{"compound": "Bi2NpO6", "space_group": "Pnnm", "method": "HSE06", "calculated min. direct gap [eV]": 3.05}
{"compound": "Ba2MgAsP", "space_group": "Cmc21", "method": "r2SCAN+rVV10", "magnitude of C_Q(As) [MHz]": 65.4, "max. NQR freq. (As) [MHz]": 37.3, "main component V_zz of the EFG tensor at P [×10²¹ V/m²]": -2.49, "P-site field-gradient asymmetry parameter": 0.61}